Mo6Fe4Ca3O24 (space group #2)
functional: r2SCAN+U
energy above hull: 121 meV/atom
density: 3.96 g/cm³